Calculated properties

Task: estimate the r2SCAN+rVV10 result for ZrO₂:Nb,N (P21/c monoclinic) with 3.12% cation-site Nb and 1.56% anion-site N (relaxed lattice parameters and positions (zero stress), one Zr₃₁NbO₆₃N SQS, no configurational averaging).
Answer: average Born effective charge of Nb 6.01 e, average Born effective charge of Zr 5.32 e, average Born effective charge of O -2.66 e and average Born effective charge of N -3.23 e

Q: What does r2SCAN+rVV10 give for Nb/N co-substituted polar orthorhombic HfO₂, Nb at 3.12% of the cation sublattice and N at 1.56% of the anion sublattice (relaxed lattice parameters and positions (zero stress), one Hf₃₁NbO₆₃N SQS, no configurational averaging)?
A: The average Born effective charge of Nb is 5.95 e, the average Born effective charge of Hf is 5.22 e, the average Born effective charge of O is -2.61 e and the average Born effective charge of N is -3.16 e.

Q: What does r2SCAN+rVV10 give for tetragonal (P42/nmc) ZrO₂ doped with Nb on 12.5% of the cation sites and charge-compensating vacancies on 3.12% of the cation sites (relaxed lattice parameters and positions (zero stress), one Zr₂₇Nb₄O₆₄ SQS, no configurational averaging) (remark: the tetragonal cell is distorted, and is tetragonal only on average)?
A: The average Born effective charge of Nb is 6.36 e, the average Born effective charge of Zr is 5.48 e and the average Born effective charge of O is -2.71 e.